Calculated properties

WNbS₂Se₂ (space group P3m1) by PBE+D3(BJ) → D_calc 7.165 g cm⁻³, mean NN distance 2.478 Å, lattice parameter a 3.288 Å, cell parameter along the c axis 12.35 Å, mean Nb-site bond distance (CN = 6) 2.515 Å